DFT results

At the r²SCAN level, monoclinic Pt2MgGa2 [Cm, monoclinic] shows a V/N of 16.8 Å^3/atom. At the PET-OMat-S (machine-learned potential) level, tetragonal Zr4AuGa [P4/mcc, tetragonal] shows a lowest q = 0 optical phonon frequency ν_opt (minus sign if imaginary) of 56.65 cm^-1. According to r²SCAN, the neutral point defect V_N (site 3 of 4) in tetragonal HfTi5N6 [P4/mmm, tetragonal] (48-atom cell) has an average outward displacement of the defect's nearest neighbors of 0.070 Å and a greatest distance moved by any host atom of 0.078 Å. According to LDA, the point defect Sn_Ga in monoclinic AgZn2GaSe4 [Pm, monoclinic] (1 in 4) (remark: doubtful: the moment doesn't fit the electron count, so bands are partly filled on this k-mesh) has a total magnetization of the cell of 0.864 μB and a maximum local spin moment of 0.164 μB. According to GW (G0W0@r2SCAN), HgAlSCl [P3m1] has a calculated minimum direct band gap of 3.713 eV. At the HSE06 level, the neutral point defect V_Pd in monoclinic PdCuTe4 [P2/m, monoclinic] (24-atom cell) (remark: doubtful: the cells may differ in a second way, such as a distortion that only some of them made, so their differences needn't come from the stated change) shows a DOS near EF (about ±0.4 eV) of 0.376 states/eV per atom. At the r2SCAN+D3(BJ) level, a sheet of BiTeCl [P63mc] (2 layers) shows an electron band mass of 0.18 m_0. At the PBEsol level, trigonal Li3AcBi2 [P-3m1, trigonal] shows an incompressibility of 38 GPa. At the PBEsol level, the point defect B_O in rhombohedral La3BiO [R-3m, rhombohedral] (1 in 7) shows a DOS near EF (about ±0.4 eV) of 0.962 states/eV per atom. At the r²SCAN level, full-Heusler TiRu2Si shows a cell parameter a of 5.966 Å, a mass density of 8.698 g cm⁻³, a ⟨dNN⟩ of 2.583 Å and an avg. distance from Ru to its 8 NNs of 2.583 Å. When it is measured, a = 5.96 Å (L2_1, powder, XRD Rietveld refinement). According to rVV10, the point defect Rh_Se in 2H β-GaSe (1 in 16) (remark: doubtful) has a substitution energy E_sub of 2.43 eV. According to r²SCAN, orthorhombic Ti2TaCo3(001) [Imma, orthorhombic] (5.9 Å film) has a γ_surf of 2.45 J/m^2.